Calculated properties

| formula | space group | case | method | remark | result |
|---|---|---|---|---|---|
| zinc-blende ZnS | - | interstitial H diffusion, q = -1 | CCSD(T) embedded in RPA+ | this method missed its lab check | migration energy for three-dimensional diffusion 1.07 eV |
| CuIn0.5Ga0.5Se2 | I-42d, tetragonal | statistically disordered mixed crystal | DFT-HSE06 | - | calculated band gap including spin-orbit coupling 0.98 eV; calculated bowing constant of the band gap 0.12 eV |
| WScN3 | R3c, rhombohedral | V_W, host decomposition products as atomic reservoirs | r2SCAN with HSE06 band edges | further charges may be stable | defect formation energy of the +2 charge state for E_F at the valence band edge 0.67 eV; defect formation energy of the +1 charge state for E_F at the valence band edge 2.86 eV; defect formation energy of the 0 charge state for E_F at the valence band edge 4.53 eV; defect formation energy of the -4 charge state for E_F at the valence band edge 12.24 eV; defect formation energy of the -5 charge state for E_F at the valence band edge 14.24 eV; defect formation energy of the -6 charge state for E_F at the valence band edge 15.26 eV |
| baddeleyite (zirconium oxide) | - | N_O-Mg_Zr pair | DFT-HSE06 | - | metastable transition level ε(2-/3-) measured from the VBM 2.36 eV; metastable transition level ε(2-/3-) measured down from the CBM 2.85 eV |